Computed values

Q: What does LDA give for AlScN2 in R-3m (in the InAlN2 lattice)?
A: The elastic constant C33 is 453.8 GPa, the elastic constant C44 is 97.61 GPa, the Poisson's ratio (Hill average) is 0.222, the longitudinal speed of sound in a polycrystal is 9.063 km/s, the transverse speed of sound in a polycrystal is 5.421 km/s and the elastic Debye temperature is 822.4 K.

When InP (F-43m) is measured, the bulk modulus is 72.5 GPa.
Q: What does GGA-PBEsol give for wurtzite indium monophosphide?
A: The bulk modulus is 68 GPa.